r²SCAN+rVV10 gives LiMgPdSn(110) surface (space group No. 216) (4.5 Å film) a vacuum work function of 3.87 eV. r²SCAN predicts that mercury replacing indium (14-fold site) in Ca₄MgIn₃ (space group No. 166) (1 in 12) has a DOS near EF (about ±0.4 eV) of 0.461 states/eV per atom. HISS predicts that lead replacing titanium in NiAs-type titanium monoselenide (1 in 18) (remark: doubtful: the k-mesh, or the interpolation on it, may be too coarse) has a DOS near EF (about ±0.4 eV) of 0.408 states/eV per atom. PBEsol gives Pd₆Ge₂S(101̄0) surface (space group No. 189) (12.0 Å film) a DOS near EF (about ±0.2 eV) of 0.392 states/eV per atom. BEEF-vdW predicts that the (100) surface of CeS2 (space group P4/nmm) (8.0 Å film) has an ionization potential (IP) of 6.67 eV. HSE06 gives Au₂SiTe₄(101) surface (space group No. 121) (15.6 Å film) (remark: doubtful: it includes the strain energy of another functional's geometry) a surface energy γ of 0.16 J/m². PBEsol predicts that Ca4Ir4RuAu3 (space group P2/m) has a ΔHf of -0.39 eV per atom. PET-OMat-S (machine-learned potential) predicts that Cu8Ni4In3Sn (space group I4mm) has a ΔHf of -0.03 eV per atom. BEEF-vdW predicts that a neutral Nb vacancy (site 2 of 6) in Nb14WRh (space group Cmmm) (32-atom cell, from the pure elements) (remark: doubtful: it includes the strain energy of another functional's geometry) has a formation energy E_f of 2.91 eV. HSE06 predicts that Mo substituting for Sn in Cu3Sn (space group P63/mmc) (1 in 6) has a DOS near EF (about ±0.4 eV) of 0.285 states/eV per atom. r²SCAN gives the (10-10) surface of Sc3ZnAl3Ge2 (space group P-62m) (17.6 Å film) a DOS near EF (about ±0.2 eV) of 0.410 states/eV per atom. MGGAC gives the (101̄1) facet of NaMnCl₃ (sodium manganese trichloride) (space group No. 148) (10.8 Å film) a net magnetization of 1.00 μB/atom. PBEsol predicts that B substituting for Ge in Cu2CoGeS4 (space group I-42m) (1 in 4) (remark: not the ground state) has a ΔE_sub of 0.11 eV. r²SCAN predicts that sulfur replacing oxygen in BaCuO₆I (space group No. 149) (2.08% S) has a net μ_spin per cell of 16 μB and a maximum local spin moment of 1.009 μB. HSE06 predicts that a neutral native tin interstitial in Pb₆Sn₂Se₇Te (space group No. 6) (32-atom cell, from the pure elements) (remark: doubtful: it includes the strain energy of another functional's geometry) has a formation energy E_f of 2.11 eV. r²SCAN gives FrAt (francium astatide) (space group No. 221) a volume of 55.0 Å³/atom.